DFT results

Within r²SCAN with semicore states, an In atom (bonded to 6 O at 2.09 to 2.45 Å) in non-crystalline InGaZnO4 formed by cooling at 270 kelvin per picosecond (defect-free, quenched sample 4) (remark: such values missed their lab check, which had only other elements; a learned potential made the glass) is found to have a ¹¹⁵In quadrupolar coupling constant C_Q of 205 MHz.